Calculated properties

We ran HSE06 on Be<sub>2</sub>La<sub>2</sub>O<sub>5</sub> (space group No. 15) and found that its lattice constant a is 7.529 Å, its lattice constant b is 7.329 Å and its lattice constant c is 7.410 Å.
When a film, in (10-10) orientation, of CaMgAu<sub>2</sub> (slab thickness of about 9 Å, indexed in the ordered cell, Au atoms nearest the surface replaced with Cu) is calculated with vdW-DF-C09, the density of states within about 0.2 eV of the Fermi level is 0.413 states/eV per atom.
We ran HSE06 on ordered Cd<sub>0.8</sub>Mg<sub>0.2</sub>S<sub>0.6</sub>Te<sub>0.2</sub>Se<sub>0.2</sub> (space group No. 8) and found that its energy of mixing from Cd4MgS3Te2 and Cd4MgS3Se2 in the Cm structure is 6.372 meV/atom.
We ran r2SCAN+SOC on the Ge<sub>In</sub> defect in Mg<sub>2</sub>NbRh<sub>4</sub>In (space group No. 123) (on 1 of 4 sublattice sites) and found that its density of states within about 0.4 eV of the Fermi level is 0.360 states/eV per atom.
We ran HSE06 on the Nb<sub>4</sub>BSi(101) surface (space group No. 124) (thickness t = 5.7 Å) and found that its density of states within about 0.2 eV of the Fermi level is 0.551 states/eV per atom.
When the ScPd<sub>7</sub>Ga<sub>2</sub>(100) surface (space group No. 139) (thickness t = 4.0 Å) is calculated with PBEsol, the calculated band gap is 0.00 eV.
We ran optB86b-vdW on the Ti<sub>4</sub>Co<sub>3</sub>(0001) surface (space group No. 176) (thickness t = 10.5 Å) and found that its density of states within about 0.2 eV of the Fermi level is 1.028 states/eV per atom.
We ran HSE12s on the neutral Zr<sub>Te</sub> defect in a sheet of ZrTe (supercell size: 36 atoms) and found that its largest spin moment on one atom is 0.274 μB.
We ran r2SCAN+rVV10 on the I<sub>Te</sub> defect (next to 3 Mo) in TiMoSe<sub>2</sub>Te<sub>2</sub> (space group No. 156) (12.5% I substitution) and found that its lattice constant a is 3.524 Å, its lattice constant c is 13.38 Å, its mean distance from the doped site to its 3 nearest neighbours is 2.757 Å and its change in volume per atom is -0.374 %.
We ran r2SCAN on N substituting for O (2-fold site) in CsFeS2O8 (space group P-3) (12.5% N) (remark: not the ground state) and found that its net spin moment of the cell is 4 μB and its largest spin moment on one atom is 3.566 μB.
When MgAg<sub>2</sub>TiS<sub>4</sub> (space group No. 82) is calculated with PBEsol (remark: doubtful), the electron effective mass is 1.08 electron masses.
We ran r2SCAN+rVV10 on FeCu<sub>2</sub>Al<sub>4</sub> (space group No. 139) and found that its volume is 13.6 Å³ per atom.
When the CaMg<sub>4</sub>Ag<sub>2</sub>(001) surface (space group No. 136) (thickness t = 4.5 Å) is calculated with PET-OMAD-S (machine-learned potential), the surface energy is 0.80 J/m².
We ran MACE-MPA-0 (machine-learned potential) on Sc<sub>2</sub>NiPtPd<sub>2</sub>ZnCd (space group No. 24) and found that its volume is 16.4 Å³ per atom.
When a film, in (11-20) orientation, of Mg<sub>2</sub>LaZn<sub>2</sub>Sn<sub>2</sub> (slab thickness of about 9 Å, indexed in the ordered cell, Mg atoms nearest the surface replaced with Li) is calculated with r2SCAN, the work function is 3.70 eV.
When the Rh<sub>Ga</sub> defect in B2 CoGa (space group No. 221) (on 1 of 16 sublattice sites) is calculated with LDA (remark: doubtful: it includes the strain energy of another functional's geometry), the substitution energy is 1.27 eV.
We ran PBEsol+SOC on the CoAs<sub>2</sub>O<sub>6</sub>(10-11) surface (space group No. 162) (thickness t = 9.1 Å) (remark: not the ground state; doubtful: it includes the strain energy of another functional's geometry) and found that its surface energy is 0.95 J/m².
We ran MS-PBEl on the Cd<sub>In</sub> defect in CsCl-type RhIn (space group No. 221) (on 1 of 16 sublattice sites) and found that its density of states within about 0.4 eV of the Fermi level is 0.465 states/eV per atom.
We ran LDA on O substituting for S in Ga2S2Te (space group I41md) (1 in 16) and found that its calculated widest gap near the Fermi level is 1.810 eV and its calculated gap between filled and empty levels is 1.810 eV.
We ran PBEsol on Au<sub>4</sub>InSn<sub>5</sub> (space group No. 12) and found that its lattice constant a is 8.519 Å, its lattice constant b is 15.64 Å and its lattice constant c is 4.355 Å.
When the KGeNO(100) surface (space group No. 29) (thickness t = 14.4 Å) is calculated with PBEsol, the electron affinity is 2.47 eV.
When Sr substituting for K in KAuCdSe2 (space group P-1) (1 in 6) is calculated with PBEsol, the substitution energy is -0.39 eV.
When Li<sub>2</sub>PdBr<sub>6</sub> (space group No. 162) is calculated with r2SCAN (remark: doubtful: it includes the strain energy of another functional's geometry), the formation energy is -1.08 eV per atom.
When the neutral Ti<sub>Hf</sub> defect (site 1 of 2) in Hf<sub>2</sub>TiSnS<sub>8</sub> (space group No. 156) (36-atom cell, μ<sub>i</sub> = μ<sub>i</sub>(pure element)) is calculated with TPSS (remark: doubtful: it includes the strain energy of another functional's geometry), the formation energy is 0.87 eV.